Computed values

DFT-PBEsol gives Sc2InN3 (P-3m1) (+2% (10-10) biaxial strain, out-of-plane dimension fixed) (remark: without LO-TO splitting) a highest zone-center phonon of 601 cm-1. PW91 gives GaBP2 (P3m1) (+1% biaxial strain in the (0001) plane) a lowest optical phonon at the zone centre (negative if imaginary) of 117.6 cm⁻¹. DFT-PBEsol gives HgZnTe2 (P3m1) (uniaxial strain ∥ [0001]: +0.5%) a mean transverse strain of -0.135 %. DFT-PBE gives a two-dimensional crystal of ZrSSe a mean distance to the nearest neighbour of 2.634 Å, a height between the outermost atoms of 3.256 Å, a lattice constant a of 3.640 Å and a mean distance from the Zr site to its 6 nearest neighbours of 2.660 Å. DFT-PBEsol predicts that TaNb2N3 (P-6m2) (+2% [11-20] uniaxial strain, lateral dimensions fixed) has a density of states within about 0.2 eV of the Fermi level of 0.091 states/eV per atom, an energy relative to the unstrained cell of 7.615 meV/atom and a uniaxial stress, positive in tension of 11.64 GPa. DFT-PBE gives rock-salt yttrium phosphide (Fm-3m) a density of states within about 0.2 eV of the Fermi level of 0.106 states/eV per atom, a shear modulus (Hill average) of 59.88 GPa, a Young's modulus (Hill average) of 145.9 GPa, an elastic constant C11 of 201.8 GPa, an elastic constant C12 of 28.53 GPa and an elastic constant C44 of 46.60 GPa. HSE06+D3(BJ) gives MgCdZn2S4 (P3m1) ((0001)-plane biaxial strain: -1.5%) a computed smallest direct gap of 2.775 eV. DFT-PBEsol predicts that CsKH2 (R-3m) (lattice fixed to that of CsRbH2) has a mean distance to the nearest neighbour of 2.999 Å and a mean distance from the K site to its 6 nearest neighbours of 2.950 Å.